a free-standing (210) film of 16 cation layers cut from rock salt (Fm-3m) MgO, 2×1 cell, with 4 H2O taken up on each face per 39 Å² cell by LDA on r²SCAN+rVV10 geometries (remark: not checked against measurements; sensitive to the arrangement of H) -> magnitude of the difference between its faces' vacuum levels 0.00 eV